Calculated properties

Boltzmann equation in PET-OMat, on a structure that the potential relaxed and DFT didn't, with Li's mass set to 63.5 predicts that LiMnVO₄ [Cmcm] (temperature: 300, mass of: Li, mass: 63.5) has a κC/(κP + κC) at T = 300 K (MLIP-based phonon BTE, mass substitution on one element) of 14.45 %, a MLP-BTE ratio of four-phonon to total scattering for heat-conducting modes at T = 300 K, with the mass of one atomic species altered of 12.4 %, a phonon MFP at 50% κL accumulation at 300 K from the MLIP-based BTE with the atomic mass of one element modified of 14.0 nm, an a-axis phonon thermal conductivity κph at T = 300 K (Boltzmann transport, machine-learned force field, one element's mass artificially changed) of 2.10 W/m-K, a κL along b at 300 K (BTE, MLIP, one element's mass modified) of 3.05 W/m-K and a phonon thermal conductivity in the c direction at 300 K from the Boltzmann transport equation using a machine-learned interatomic potential, with one element's mass altered of 3.27 W/m-K.